The (100) surface of LaBiO2Te [I4mm] (8.1 Å thick film) was studied in r²SCAN, where its surface energy equals 0.75 J/m2.
Within GFN1-xTB (tight binding), a substitutional Zr impurity at the Nb site (Zr(Nb)) (site 2 of 2) in NbS3-I [P-1] (x_Zr = 25%) (remark: doubtful) is found to have a calculated gap between filled and empty levels of 0.000 eV.
Within GGA-PBEsol, a substitutional N impurity at the O site (N(O)) (3-fold site) in CaH12O6Cl2 [P321] (1-in-12 replacement) (remark: doubtful: the result may have an error that comes from the set-up or the analysis) is found to have a largest spin moment on one atom of 0.310 μB.
A neutral Bi vacancy (V(Bi)) in Mg-Pt-Bi compound MgPt6Bi [P4/mmm] (32-atom host supercell, chemical potentials taken from the elemental phases) was studied in r²SCAN, where its formation energy equals 1.40 eV.
Within r²SCAN, the (11-20) surface of Be-Hf compound Be2Hf [P6/mmm] (5.7 Å thick film) is found to have a density of states within about 0.2 eV of the Fermi level of 0.803 states/eV per atom.
IrCo4Al5 [Cmmm] was studied in r2SCAN+rVV10, where its volume equals 11.7 Å³/atom.
A substitutional Cl impurity at the O site (Cl(O)) in K2SO3 [P-3m1] (1-in-18 replacement) was studied in HSE06 (remark: doubtful), where its calculated widest gap near the Fermi level equals 2.644 eV.
A (11-20) film of Rb2YScS4 (about 8 Å thick) was studied in r²SCAN, where its calculated band gap equals 2.51 eV.
ordered PtI0.5BrCl1.5 [Cc] was studied in GGA-PBEsol, where its formation energy equals -0.44 eV/atom.
Within HSE06, a neutral Sr vacancy (V(Sr)) (4-fold site) in Sr-Cu compound Sr5Cu3 [Fmmm] (Cu-rich limit, 32-atom supercell) (remark: doubtful: it includes the strain energy of another functional's geometry) is found to have a formation energy of 0.31 eV.
Within LDA, I substituting for Se (site 4 of 4) in InGa2TeSe2 [P1] (1 in 12) (remark: doubtful: it includes the strain energy of another functional's geometry) is found to have a substitution energy of 0.82 eV.
Within GGA-PBEsol, ordered Rb0.8K0.2H [R-3m] is found to have a formation energy of -0.19 eV/atom.
Within GGA-PBEsol, the (100) surface of Pd-Au-Bi compound Pd2Au2Bi [P4/mbm] (10.8 Å thick film) is found to have a density of states within about 0.2 eV of the Fermi level of 0.479 states/eV per atom.
The (010) surface of CdHg2S3 [Cc] (12.4 Å film) was studied in Stillinger-Weber (force field), where its surface energy equals 0.79 J/m2.
The (100) surface of Ti-Rh-Al compound TiRh2Al [I4/mmm] (8.2 Å thick film) was studied in HISS (remark: doubtful: it includes the strain energy of another functional's geometry), where its surface energy equals 2.63 J/m2.
A 2D sheet of CaTlTeI [R3m] (2L) was studied in r2SCAN+rVV10 (remark: doubtful), where its electron affinity equals 5.22 eV.